PBEsol on HSE06 geometries gives the H-Si pair (Hᵢ–Si_In) in zinc-blende indium phosphide in F-43m (charge +1, spin 1/2, about C3v symmetry, nucleus: In with 4 P at 2.55 to 2.56 Å, 6.23 Å from the atom with the most spin, mean of 3 alike) (remark: this charge is never the stable one; the isotropic part lacks core polarization) an indium-115 isotropic HFC constant of 39.6 MHz and an anisotropic ¹¹⁵In hyperfine interaction constant b (A∥ = a + 2b) of 2.17 MHz. PBEsol on HSE06 geometries gives C on O's site next to Ga on In's site in bixbyite In2O3 in Ia-3 (charge +3, spin 1/2, on the In site with 6 O at a mean 2.19 Å, about C1 symmetry, nucleus: In with 5 O at 2.06 to 2.17 Å, 3.53 Å from the atom with the most spin) (remark: probably depends on the cell's size; the isotropic part lacks core polarization) an indium-115 isotropic HFC constant of 421 MHz and an anisotropic ¹¹⁵In hyperfine interaction constant b (A∥ = a + 2b) of 3.29 MHz.